Calculated properties

NaFeSb in P4/nmm, no. 129; r2SCAN+rVV10; ρ_calc: 4.99 g cm⁻³; energy relative to the most stable decomposition products: 90 meV/atom; crystal binding energy relative to isolated atoms: 3.15 eV/atom
Li3Si in P2/m, no. 10; GGA-PBE; ρ_calc: 1.40 g cm⁻³; energy relative to the most stable decomposition products: 5 meV/atom; crystal binding energy relative to isolated atoms: 2.60 eV/atom; DOS at the Fermi level: 0.15 per eV per atom
Na2VO2 in C2/m, no. 12; r²SCAN; ρ_calc: 3.10 g cm⁻³; crystal binding energy relative to isolated atoms: 4.34 eV/atom; DOS at the Fermi level: 0.353 per eV per atom
Cs3TlF6 in Fm-3m, no. 225; GGA-PBEsol; ρ_calc: 5.01 g cm⁻³
ZnBe2N2 in Pnma, no. 62; r²SCAN; ρ_calc: 4.54 g cm⁻³; crystal binding energy relative to isolated atoms: 4.47 eV/atom
PaIrSe4 in P2/m, no. 10; r²SCAN; ρ_calc: 7.92 g cm⁻³; energy relative to the most stable decomposition products: -15 meV/atom; crystal binding energy relative to isolated atoms: 4.98 eV/atom
LiBaAs in P63/mmc; r²SCAN; ρ_calc: 4.44 g cm⁻³; crystal binding energy relative to isolated atoms: 3.35 eV/atom
Rb2TlMgF6 in Fm-3m, no. 225; r2SCAN+U; ρ_calc: 5.17 g cm⁻³
K3Ni2F7 in I4/mmm, no. 139; r2SCAN+U; ρ_calc: 3.60 g cm⁻³; energy relative to the most stable decomposition products: 0 meV/atom
NiAlCrO4 in P21; r2SCAN+U; ρ_calc: 4.85 g cm⁻³; energy relative to the most stable decomposition products: 37 meV/atom
MgTa2C3 in Immm; r²SCAN; ρ_calc: 10.43 g cm⁻³; crystal binding energy relative to isolated atoms: 7.10 eV/atom; DOS at the Fermi level: 0.134 per eV per atom
FePtF6 in P-1; r²SCAN; ρ_calc: 5.91 g cm⁻³; energy relative to the most stable decomposition products: 36 meV/atom; crystal binding energy relative to isolated atoms: 3.90 eV/atom
KCrO2 in R-3m; r2SCAN+U; ρ_calc: 4.26 g cm⁻³
LuPaO4 in Pmmn; r²SCAN; ρ_calc: 10.28 g cm⁻³; energy relative to the most stable decomposition products: 19 meV/atom; crystal binding energy relative to isolated atoms: 7.60 eV/atom
HgMo3Te3 in P63/m, no. 176; r²SCAN; ρ_calc: 7.32 g cm⁻³; energy relative to the most stable decomposition products: 14 meV/atom; crystal binding energy relative to isolated atoms: 3.66 eV/atom
RbK2SmV2O8 in P-3m1, no. 164; r2SCAN+rVV10; ρ_calc: 3.84 g cm⁻³; energy relative to the most stable decomposition products: 15 meV/atom